A Zn–Y defect pair (Zn_{Al}–Y_{Al}) in wurtzite aluminum nitride [#186] (charge 0, spin 1/2, about Cs symmetry, nucleus: Al with 4 N at 1.85 to 1.89 Å, 1.87 Å from the atom with the most spin, mean of 2 alike) was studied in PBEsol on HSE06 geometries, where its quadrupole coupling constant CQ(²⁷Al) equals -4.18 MHz and its spin density integrated over the atom's Voronoi cell equals 0.000 electrons.